DFT results

* Hf2ZrTiN4 in P4mm: PET-OMat-S (machine-learned potential) volume 11.4 Å³/atom
* Ba6In2ON in Fm-3m: MACE-MPA-0 (machine-learned potential) volume 34.8 Å³/atom
* InTeS in Cmcm, at 3 GPa: HISS volume 24.7 Å³/atom
* Ta-V compound Ta5V in Cmmm: HISS volume 17.4 Å³/atom